Calculated properties

Formula; Case; Theory; Pd(center)–H(ligand) distance [Å]; Smallest palladium–oxygen internuclear separation (central atom to ligand) [Å]; Longest Pd–O distance from the central atom to a ligand [Å]; Smallest hydrogen–palladium–oxygen angle [°]; Largest angle subtended at Pd by H and O [°]; ∠O–Pd–O [°]
gaseous PdH(acac); name: (acetylacetonato)hydridopalladium; ωB97X-D3(BJ); 1.518; 1.988; 2.080; 86; 178; 95